Computed values

When intermetallic ZnSn4 (space group I4/mmm) is calculated with DFT (r2SCAN), the ΔHf is 0.17 eV per atom.
We ran r2SCAN+rVV10 on francium strontium antimonide (FrSrSb) (space group P4/nmm) and found that its energy spacing of the two uppermost valence bands is 0.00 eV.
We ran DFT (r2SCAN) on intermetallic BaRh2 (space group P63/mmc) and found that its first-neighbor distance r(Rh–Rh) is 2.72 angstrom and its closest Ba–Rh contact distance is 3.25 angstrom.
We ran DFT (r2SCAN) on the Mössbauer signal from 119Sn nuclei in intermetallic La2Ag3ZnSn4 (space group P-4m2) and found that its ⟨δ⟩ relative to CaSnO3 or SnO2 is 1.92 mm/s.
When zinc beryllium chloride (Zn2BeCl6) (space group C2/c) is calculated with hybrid DFT (HSE06), the computed minimum direct band gap is 6.14 eV and the computed SOC-corrected band gap is 6.08 eV.
When silver lead bismuth fluoride (Ag2PbBiF8) (space group P-1) is calculated with DFT (r2SCAN), the absolute value of the nuclear quadrupole coupling constant of bismuth is 134 MHz and the highest ν_NQR(Bi) is 22.1 MHz.
When Ag2Cr2O7 (disilver dichromate) (space group P-1) is calculated with r2SCAN + SOC, the valence-band spin splitting is 0.00 meV, the valence-band spin-splitting constant is 0.00 eV Å, the CB spin splitting is 0.00 meV and the conduction band spin splitting parameter αc is 0.00 eV Å.
When intermetallic CoNi9Ga2 (space group P4/mmm) is calculated with DFT (r2SCAN) (remark: metallic, and in good metals electrons carry most of the heat), the K/G is 2.10, the longitudinal elastic wave velocity (vl) is 6.07 km/s, the transverse speed of sound is 3.28 km/s, the average speed of sound is 3.66 km/s, the Debye temperature is 491 K and the theoretical minimum κL is 1.4 W/m·K.
When C20H20CdN2O8 (space group P-1) is calculated with r2SCAN+rVV10, the density of states effective mass of holes is 11 m0, the effective DOS Nv (T = 300 K) is 9.4e+20 cm⁻³ and the energy spacing of the two uppermost valence bands is 0.90 eV.
When intermetallic Y2CuGa3 (space group Fmmm) is calculated with DFT (r2SCAN), the zz component of the Cu electric-field-gradient tensor in its principal axis system is 5.39 ×10²¹ V/m², the EFG asymmetry (Cu) is 0.04, the absolute value of the nuclear quadrupole coupling constant of copper is 28.7 MHz and the highest ν_NQR(Cu) is 14.3 MHz.
We ran hybrid DFT (HSE06) on Tl3OsF8 (space group P63mc) and found that its computed minimum direct band gap is 1.69 eV.
We ran DFT (r2SCAN) on SrLaAuSi3 (space group Fmmm) and found that its ⟨V_Bader⟩(Sr) is 18.7 Å3, its ⟨V_Bader⟩(La) is 23.2 Å3, its ⟨V_Bader⟩(Au) is 28.3 Å3 and its ⟨V_Bader⟩(Si) is 22.6 Å3.